Computed values

MACE-MPA-0+D3(BJ) (machine-learned potential) predicts that Cd2MgSeTe2 (Cm) has a Voigt–Reuss–Hill shear modulus of 12.37 GPa, an E_VRH of 33.77 GPa, a ν_VRH of 0.364, a polycrystalline longitudinal sound velocity of 3.396 km s⁻¹, an isotropic aggregate V_S of 1.568 km s⁻¹ and a Debye temperature from elastic wave velocities of 165.5 K.
PET-OMAD-S (machine-learned potential) gives MoNbTaP3 (P-6) a Voigt–Reuss–Hill shear modulus of 110.4 GPa, an E_VRH of 278.9 GPa, a stiffness matrix element C11 of 269.4 GPa, a stiffness matrix element C12 of 121.3 GPa, a stiffness matrix element C13 of 158.7 GPa and a stiffness matrix element C33 of 398.7 GPa.
PET-OMat-S (machine-learned potential) predicts that gamma-titanium aluminide has a Voigt–Reuss–Hill shear modulus of 62.19 GPa, an E_VRH of 157.0 GPa, a stiffness matrix element C11 of 181.2 GPa, a stiffness matrix element C12 of 62.27 GPa, a stiffness matrix element C13 of 90.26 GPa and a stiffness matrix element C33 of 144.7 GPa. In the lab, TiAl (γ, P4/mmm) shows a shear modulus of 70.1 GPa and a Young's modulus of 175 GPa.
PET-OMat-S (machine-learned potential) predicts that In3ScB3 (R3m) has a Voigt–Reuss–Hill shear modulus of 39.60 GPa, an E_VRH of 96.66 GPa, a stiffness matrix element C11 of 123.4 GPa, a stiffness matrix element C12 of 18.53 GPa, a stiffness matrix element C13 of 25.20 GPa and a stiffness matrix element C33 of 134.9 GPa.
DFT-LDA predicts that Al2GaInN4 (P3m1) has a Voigt–Reuss–Hill shear modulus of 94.41 GPa, an E_VRH of 242.5 GPa, a stiffness matrix element C11 of 320.8 GPa, a stiffness matrix element C12 of 124.9 GPa and a stiffness matrix element C13 of 103.9 GPa.
SevenNet-l3i5 (machine-learned potential) predicts that NiLiO6Br (P312) has a Voigt–Reuss–Hill shear modulus of 23.37 GPa, an E_VRH of 61.94 GPa, a stiffness matrix element C11 of 180.9 GPa, a stiffness matrix element C12 of 83.94 GPa, a stiffness matrix element C13 of 12.76 GPa and a stiffness matrix element C33 of 60.23 GPa.
SevenNet-0+D3(BJ) (machine-learned potential) predicts that Th2N2Se (I4/mmm) has a Voigt–Reuss–Hill shear modulus of 26.67 GPa, an E_VRH of 72.71 GPa, a stiffness matrix element C11 of 176.4 GPa, a stiffness matrix element C12 of 58.71 GPa, a stiffness matrix element C13 of 51.52 GPa and a stiffness matrix element C33 of 130.7 GPa.
PET-OMat-S (machine-learned potential) gives Hf2SiN3 (C2/m) a Voigt–Reuss–Hill shear modulus of 145.1 GPa, an E_VRH of 361.2 GPa, a ν_VRH of 0.244, a polycrystalline longitudinal sound velocity of 6.200 km s⁻¹, an isotropic aggregate V_S of 3.606 km s⁻¹ and a Debye temperature from elastic wave velocities of 542.4 K.
PET-OMAD-S (machine-learned potential) predicts that L10 GaTi has a Voigt–Reuss–Hill shear modulus of 61.32 GPa, an E_VRH of 156.0 GPa, a stiffness matrix element C11 of 175.6 GPa, a stiffness matrix element C12 of 71.55 GPa, a stiffness matrix element C13 of 87.46 GPa and a stiffness matrix element C33 of 185.0 GPa.
SevenNet-0 (machine-learned potential) gives TiBaTe3 (P6_3/mmc) a Voigt–Reuss–Hill shear modulus of 3.31 GPa, an E_VRH of 9.58 GPa, a stiffness matrix element C11 of 40.35 GPa, a stiffness matrix element C12 of 31.91 GPa, a stiffness matrix element C13 of 22.80 GPa and a stiffness matrix element C33 of 33.60 GPa.
MACE-MPA-0 (machine-learned potential) gives half-Heusler BiNiSc a Voigt–Reuss–Hill shear modulus of 51.21 GPa, an E_VRH of 130.5 GPa, a stiffness matrix element C11 of 167.6 GPa, a stiffness matrix element C12 of 60.92 GPa, a stiffness matrix element C44 of 49.83 GPa and a ν_VRH of 0.275.
MACE-MPA-0 (machine-learned potential) predicts that AlCo3YSi (P6/mmm) has a Voigt–Reuss–Hill shear modulus of 74.46 GPa, an E_VRH of 189.4 GPa, a maximum phonon frequency at Γ (simulation cell) of 432.6 cm^-1 and a relative energy E_rel (reference: P63/mmc ordering) of -15.96 meV per atom.